Computed values

Compound & System & Functional & Remark & Free surface segregation energy, bulk MoSi$_2$ interstitial site → TaN fracture surface (negative when surface-bound) [eV] \\
\hline
interstitial carbon atom at the commensurate interface between tetragonal MoSi$_2$(110) and the N-terminated (0001) surface of WC-type TaN & one solute atom per 0.71 nm², matched at 4:9 surface cells, rotated by 0.1°, TaN strained by 2.8% and 2.5% & r2SCAN & not checked against measurements; an idealized interface, with no sites tried inside the TaN; the fracture surfaces are metastable; the host has moments that may be an artifact & -2.68 \\